First-principles data

Crystal & Space group & Functional & Density of states within about 0.2 eV of the Fermi level [states/eV per atom] & Spin polarisation near the Fermi level [%] & Largest spin moment on one atom [μB] \\
\hline
CoMoNbTi & F-43m, cubic & BEEF-vdW & 0.559 & 41.12 & 0.476 \\